{"compound": "CdCl₆Rb₂Sn", "space_group": "R3̄, no. 148", "system": "(101̄0) surface plane, thickness t = 6.6 Å", "method": "GGA-PBEsol", "electron affinity [eV]": 3.1}
{"compound": "Al₂Ga₃P₄Sb", "space_group": "Imm2, no. 44", "system": "(100) surface plane, thickness t = 7.9 Å", "method": "TASK", "electron affinity [eV]": 3.7}
{"compound": "GdO₂Rb", "space_group": "R3̄m, no. 166", "system": "(112̄0) surface plane, thickness t = 5.3 Å", "method": "HISS", "electron affinity [eV]": 1.1}
{"compound": "Sc₂Se₃", "space_group": "P3̄m1, no. 164", "system": "two-dimensional (2D) nanosheet, thickness of 3 layers", "method": "SCAN+rVV10", "electron affinity [eV]": 5.0}
{"compound": "BrHK₂S", "space_group": "P2₁/m, no. 11", "system": "(010) surface plane, thickness t = 9.6 Å", "method": "HSE12s", "electron affinity [eV]": 1.5}
{"compound": "HgS₂Zn", "space_group": "Pna2₁, no. 33", "system": "(010) surface plane, thickness t = 15.9 Å", "method": "LDA", "electron affinity [eV]": 5.0}
{"compound": "Pb₃S₄SeSn₂", "space_group": "I4mm, no. 107", "system": "(100) surface plane, thickness t = 4.2 Å", "method": "r²SCAN", "electron affinity [eV]": 3.1}
{"compound": "BiInS₃", "space_group": "Pnma, no. 62", "system": "(001) surface plane, thickness t = 19.5 Å", "method": "r²SCAN", "electron affinity [eV]": 4.2}
{"compound": "PbSSnTe", "space_group": "P2₁/m, no. 11", "system": "(010) surface plane, thickness t = 4.3 Å", "method": "LDA", "electron affinity [eV]": 3.8}
{"compound": "MgO₆Sc₂Sn", "space_group": "P3̄m1, no. 164", "system": "(101̄0) surface plane, thickness t = 11.6 Å", "method": "LDA", "electron affinity [eV]": 4.2}
{"compound": "Pb2SeTe", "space_group": "P4/nmm", "system": "(110) surface, 9.4 Å film", "method": "LDA", "electron affinity [eV]": 4.0}
{"compound": "SrAg2S2", "space_group": "P-3m1", "system": "(0001) surface, 13.8 Å film", "method": "LDA", "electron affinity [eV]": 4.3}
{"compound": "cotunnite Cl₂Pb", "space_group": "Pnma, no. 62", "system": "(001) surface plane, thickness t = 10.0 Å", "method": "TPSS", "electron affinity [eV]": 4.2}
{"compound": "O₂Sr", "space_group": "Immm, no. 71", "system": "(100) surface plane, thickness t = 18.9 Å", "method": "HSE", "electron affinity [eV]": 0.8}
{"compound": "HgTe₅Zn₄", "space_group": "R3m, no. 160", "system": "(112̄0) surface plane, thickness t = 8.7 Å", "method": "GGA-PBEsol", "electron affinity [eV]": 3.7}
{"compound": "NpO₅Se", "system": "two-dimensional (2D) nanosheet", "method": "r²SCAN", "electron affinity [eV]": 5.9}
{"compound": "Ag₂CdP₂S₆", "space_group": "C2/c, no. 15", "system": "two-dimensional (2D) nanosheet, thickness of 2 layers", "method": "LDA", "electron affinity [eV]": 4.6}
{"compound": "O₃Pb₂", "space_group": "P2₁/c, no. 14", "system": "(001) surface plane, thickness t = 10.8 Å", "method": "HISS", "electron affinity [eV]": 4.4}
{"compound": "S₄TiZr", "system": "two-dimensional (2D) nanosheet", "method": "r²SCAN", "electron affinity [eV]": 5.7}
{"compound": "AgS₂Y", "space_group": "C2/m, no. 12", "system": "(001) surface plane, thickness t = 12.2 Å", "method": "r²SCAN", "electron affinity [eV]": 4.3}
{"compound": "Hf₂PtSe₄Te₂", "system": "two-dimensional (2D) nanosheet", "method": "mTASK", "remark": "doubtful", "electron affinity [eV]": 4.3}
{"compound": "AsNbO₅", "space_group": "P4/n, no. 85", "system": "(100) surface plane, thickness t = 16.5 Å", "method": "GGA-PBEsol", "electron affinity [eV]": 5.5}
{"compound": "KLiTe₂Zn", "space_group": "C2/m, no. 12", "system": "(100) surface plane, thickness t = 12.0 Å", "method": "r²SCAN", "electron affinity [eV]": 2.4}
{"compound": "CsMgBr3", "space_group": "P63/mmc", "system": "(10-10) surface, 13.1 Å film", "method": "PBEsol+D3(BJ)", "electron affinity [eV]": 1.1}